DFT results

| compound | space group | functional | remark | magnetic moment [μB/atom] |
|---|---|---|---|---|
| SrNb | Pbcm, orthorhombic | r2SCAN | the magnetic order is undecided | 0.03 |
| Sn₂WO₄ | Pnc2, orthorhombic | r2SCAN+rVV10 | - | 0.00 |
| LiV₃OF₁₁ | P2₁, monoclinic | r2SCAN+U+rVV10 | the magnetic order is undecided | 0.00 |
| TiNi2As2 | P-3m1 | r2SCAN+rVV10 | the magnetic order is undecided | 0.07 |